DFT results

CdAlSbSe (R3m), (11-20)-oriented surface, 10.8 Å thick layer / HSE06 / calculated band gap 1.88 eV
TaMoN (P4/nmm) / HSE06 / calculated band gap 0.00 eV
HAlSO5 (C2/c), Pb substituting for Al, 1 in 4 / TM / net spin moment of the cell 1.001 μB / largest spin moment on one atom 0.301 μB
CaZnGe (P-62m), (10-10)-oriented surface, 17.9 Å thick layer / r²SCAN+SOC / density of states within about 0.2 eV of the Fermi level 0.172 states/eV per atom